crystal & symmetry & case & functional & calculated E$_{gap}$ [eV] \\
\hline
SbScSeTe$_2$ & R3m, rhombohedral & - & PBE+D3(BJ) & 0.00 \\
cubic dilithium sulfide & - & - & TPSS & 3.45 \\
NaLiAl$_2$Se$_4$ & C222$_1$, orthorhombic & (1 1 0)-oriented surface, film thickness 13.2 Å & PBEsol+D3 & 2.47 \\
ordered PdGe$_{0.5}$Si$_{0.5}$ & Pmn2$_1$, orthorhombic & (1 0 0)-oriented surface, film thickness 5.1 Å & PBE & 0.00 \\
Al4PAs2Sb & Cm & (010) surface, 4.1 Å film & HSE06 & 2.52 \\
SnSiO4 & P-421m & (100) surface, 4.5 Å film & PBE & 2.66 \\
Sn$_2$GeSe$_6$ & R$\bar{3}$, rhombohedral & - & HSE06 & 0.78 \\
Hf$_2$SnSiO$_8$ & P$\bar{1}$, triclinic & - & HSE06@PBE & 4.82 \\